Computed values

At the r²SCAN+U level, tetragonal VFeO4 (I-4, tetragonal) shows a D_calc of 2.17 g/cm3 and an E_hull (compound itself excluded from the hull) of 56 meV per atom. In the lab, VFeO4 (phase not stated) shows a density of 3.65 g/cm³ (crystalline phase).